DFT results

According to PBEsol, ordered HgS0.75Se0.25 (P-4m2) (remark: doubtful) has a heat of formation of -0.18 eV per atom.
At the rVV10 level, ordered Hf2Ta0.5Nb0.5Se3Te3 (P1) shows a heat of formation of -0.82 eV per atom.
According to r²SCAN, BaSrHf2O6 (P4/mmm) has a heat of formation of -3.74 eV per atom.
According to rev-vdW-DF2, SnGeTe3 (P-31m) has a heat of formation of -0.13 eV per atom.
According to PET-OMat-S (machine-learned potential), SrZnGeSe4 (Ama2) has a heat of formation of -0.92 eV per atom.
According to r²SCAN, cubic spinel MgMn2O4 (Fd-3m) has a heat of formation of -2.32 eV per atom.
According to PET-OMat-S (machine-learned potential), LuN2 (Fm-3m) has a heat of formation of 0.07 eV per atom.
According to MACE-MPA-0 (machine-learned potential), PdCo2NiGe4 (Pm) has a heat of formation of -0.29 eV per atom.
At the PBEsol level, BaNi4O8 (R-3m) shows a heat of formation of -1.19 eV per atom.
At the MACE-MPA-0 (machine-learned potential) level, LaPd4Si (Cmmm) shows a heat of formation of -0.81 eV per atom.
According to PET-OMat-S (machine-learned potential), SnPtS4 (P-4m2) has a heat of formation of -0.40 eV per atom.
According to HSE06, CsMgF3 (Pm-3m) (started as P4/mbm) has a heat of formation of -3.28 eV per atom.
According to LAK, Cs2TiClBr5 (I4mm) (remark: doubtful: it includes the strain energy of another functional's geometry) has a heat of formation of -1.97 eV per atom.
At the MACE-MPA-0 (machine-learned potential) level, MnGe4 (Fmmm) shows a heat of formation of 0.05 eV per atom.
At the LDA level, Pb5SnS5Se (P3m1) (remark: doubtful: it includes the strain energy of another functional's geometry) shows a heat of formation of -0.58 eV per atom.
According to MACE-MPA-0 (machine-learned potential), HfTiCSi (R3m) has a heat of formation of -0.72 eV per atom.
According to r²SCAN, UCr2 (Imma) (remark: doubtful: the reference from which the result counts may be unsound) has a heat of formation of 0.44 eV per atom.
At the PET-OMAD-S (machine-learned potential) level, Nb3Mo2Cu2 (R3m) shows a heat of formation of 0.32 eV per atom.
According to PBEsol, Sc2NiPd (P4/mmm) has a heat of formation of -0.70 eV per atom.
According to r²SCAN+SOC, Li2AlH5 (P4/mmm) has a heat of formation of -0.14 eV per atom.
At the OFR2 level, Hf2TiPd4Bi4 (Pm) (remark: doubtful: it includes the strain energy of another functional's geometry) shows a heat of formation of -0.38 eV per atom.
At the LDA level, Rb2TaBr6 (Fm-3m) shows a heat of formation of -1.60 eV per atom.
According to r²SCAN, CuTeAsSe (R3m) has a heat of formation of -0.01 eV per atom.
According to PBEsol, HfIrSi (Pnma) has a heat of formation of -1.13 eV per atom.